| formula | case | method | remark | thermodynamically stable charge state with EF at the valence band maximum of amorphous Y2O3 [e] | thermodynamically stable charge state for EF at the a-Y2O3 CBM [e] |
|---|---|---|---|---|---|
| interstitial H atom in the vicinity of the a-Y2O3/a-SiO2 interface | z = 3.9 Å into a-SiO2 (z = 0 at interface 1), nearest bonded atoms 1 O at q = +1 and 1 Si at q = -1 | HISS | one site in one model; shallow levels aren't counted; its depth differs with its charge | 1 | -1 |